Q: What does r²SCAN give for LaRh6Si4 (space group P-6m2, #187)?
A: The net magnetic moment μ is 0.0 Bohr magnetons per atom.

Q: What does r²SCAN give for SmPdAu2 (space group Pmn2_1, #31) (remark: 4f moments left out)?
A: The net magnetic moment μ is 0.0 Bohr magnetons per atom.